{"formula": "monoclinic YInSi2O7", "sg": "C2", "xc": "DFT (PBEsol)", "electron effective mass [m_e]": 0.46}